Computed values

CsRbK<sub>2</sub>O<sub>4</sub> in C2, no. 5 by r2SCANh (remark: doubtful: it includes the strain energy of another functional's geometry) => formation energy referenced to the C2/c phases of CsKO<sub>2</sub> and RbKO<sub>2</sub> 2.245 meV/atom